DFT results

Calculations on La2MnIr3Sb4 [P-4m2, #115] with r²SCAN yield a La 5d electron count per atom (filled states) of 2.2, an occupied La 5d band center relative to the Fermi level of -2.55 eV, a La 4f electron count per atom (filled states) of 0.2, an occupied La 4f band center relative to the Fermi level of -1.62 eV, a Mn 3d electron count per atom (filled states) of 5.6 and an occupied Mn 3d band center relative to the Fermi level of -3.35 eV.
Calculations on ferroelectric KH2PO4 with r²SCAN yield a K 3p electron count per atom (filled states) of 6.0, a mean energy of the filled potassium 3p states measured from the valence band edge of -10.59 eV, a H 1s electron count per atom (filled states) of 0.4, a mean energy of the filled hydrogen 1s states measured from the valence band edge of -7.05 eV, a P 3p electron count per atom (filled states) of 1.1 and a mean energy of the filled phosphorus 3p states measured from the valence band edge of -4.76 eV.